crystal	space group	case	method	remark	result
Fe5Co	Amm2	ε_[100] = +0.8%, uniaxial	HSE06 hybrid DFT	-	D(E) averaged from about 0.2 eV below to about 0.2 eV above E_F 0.426 states/eV per atom; spin polarisation near the Fermi level -53.00 %; maximum local spin moment 2.947 Bohr magnetons
PtTi	P4/nmm	-	r2SCAN meta-GGA	-	D(E) averaged from about 0.2 eV below to about 0.2 eV above E_F 1.026 states/eV per atom; average Fermi velocity 3.418 10⁵ m/s
Ta2Cr2C3	C2/m	-	r2SCAN+rVV10	-	D(E) averaged from about 0.2 eV below to about 0.2 eV above E_F 0.454 states/eV per atom
Zn4PbS3Te2	I4/mmm	-	r2SCAN meta-GGA	-	D(E) averaged from about 0.2 eV below to about 0.2 eV above E_F 0.200 states/eV per atom
CrTl2F6	P-3m1	-	TM	doubtful: the cell isn't fully relaxed	D(E) averaged from about 0.2 eV below to about 0.2 eV above E_F 0.299 states/eV per atom; spin polarisation near the Fermi level 99.99 %; maximum local spin moment 1.891 Bohr magnetons
IrNb3	Pm-3n	+2.4% equibiaxial strain in (111)	r2SCAN meta-GGA	-	D(E) averaged from about 0.2 eV below to about 0.2 eV above E_F 0.610 states/eV per atom; E_strained − E_unstrained 19.38 meV atom⁻¹; mean biaxial stress (tension positive) 7.655 GPa
iron disilicide (FeSi2)	Fm-3m	+1% equibiaxial strain in (111)	r2SCAN meta-GGA	-	D(E) averaged from about 0.2 eV below to about 0.2 eV above E_F 0.844 states/eV per atom; average Fermi velocity 4.187 10⁵ m/s; E_strained − E_unstrained 1.851 meV atom⁻¹; mean biaxial stress (tension positive) 2.325 GPa
GeSi6C	Amm2	ε_[001] = +1.5%, uniaxial	optB86b-vdW	-	D(E) averaged from about 0.2 eV below to about 0.2 eV above E_F 0.086 states/eV per atom